Calculations on the reaction Al-N + NH3 → Al-NH2 + H-N of one molecule with one Al-N bond in amorphous Al3O3N (at one 2.04 Å bond picked for a low transition state, with the attacked Al bonded to 1 O and 3 N, and the leaving N to 4 Al at angles of 107°, 110° and 112° to the bond, in the product) with r2SCAN+rVV10 (remark: a learned potential made the glass; other bonds change too) yield a q_Bader(attacked Al) of 2.43 e, a q_Bader(leaving N) of -2.00 e, a Bader charge of the nitrogen from the molecule of -1.72 e and a Bader charge on the transferred H atom of 0.38 e. Calculations on the reaction Al-O + H2 → Al-H + H-O of one molecule with one Al-O bond in a-HfAl2O5 (reacting Al–O bond of 1.8 Å, one selected for a low-lying TS, attacked Al 4-fold coordinated by O, leaving O with 3 Al neighbours at 120° and 131° to the bond, molecule not yet present) with r2SCAN+rVV10 (remark: a learned potential made the glass) yield a q_Bader(attacked Al) of 2.50 e and a q_Bader(leaving O) of -1.67 e. With r2SCAN+rVV10, we obtain for the reaction Al-O + NH3 → Al-NH2 + H-O of one molecule with one Al-O bond in a-LaAlO3 (at one 1.78 Å bond picked for a low transition state and for a low product, with the attacked Al bonded to 4 O, and the leaving O to 3 Al and 1 La at angles of 91°, 92° and 175° to the bond, at the transition state) (remark: a learned potential made the glass; other bonds change too) a q_Bader(attacked Al) of 2.47 e, a q_Bader(leaving O) of -1.55 e, a Bader charge of the nitrogen from the molecule of -1.63 e and a Bader charge on the transferred H atom of 0.58 e. With r2SCAN+rVV10, we obtain for the reaction Al-O + NH3 → Al-NH2 + H-O of one molecule with one Al-O bond in a-Al2SiO5 (at one 1.72 Å bond picked for a low transition state and for a low product, with the attacked Al bonded to 4 O, and the leaving O to 2 Al at an angle of 169° to the bond, before the molecule comes) (remark: a learned potential made the glass) a q_Bader(attacked Al) of 2.50 e and a q_Bader(leaving O) of -1.63 e. Calculations on the reaction Al-N + H2S → Al-SH + H-N of one molecule with one Al-N bond in amorphous AlN (at one 1.84 Å bond picked for a low transition state, with the attacked Al bonded to 4 N, and the leaving N to 4 Al at angles of 87°, 119° and 125° to the bond, before the molecule comes) with r2SCAN+rVV10 (remark: a learned potential made the glass) yield a q_Bader(attacked Al) of 2.40 e and a q_Bader(leaving N) of -2.40 e.